At the ωB97X-D3(BJ) level, the product complex of the gas-phase protolysis Ir(acac)(CO)2 + PH3 → Ir(PH2)(CO)2 + Hacac (singlet; Hacac: acetylacetone (enol), acac: acetylacetonate) shows a H–O separation for the bond created by the reaction of 0.99 angstrom and a MBO of the H–O bond that forms in the reaction of 0.91.

According to ωB97X-D3(BJ), an intermediate of the gas-phase silylation Ir(acac)(cod) + SiHCl3 → Ir(SiCl3)(cod) + Hacac (singlet, whose only reacting bonds are the old Ir-O and the new Ir-Si; Hacac: acetylacetone (enol), acac: acetylacetonate, cod: 1,5-cyclooctadiene) has a H–O separation for the bond created by the reaction of 2.46 angstrom and a MBO of the H–O bond that forms in the reaction of 0.00.

According to ωB97X-D3(BJ), the reactant complex (RC) of the protolysis Nb(CH3O)5(g) + HCl(g) → Nb(CH3O)4Cl(g) + CH3OH(g) (total electron spin 0) has a H–O separation for the bond created by the reaction of 1.70 angstrom and a MBO of the H–O bond that forms in the reaction of 0.07.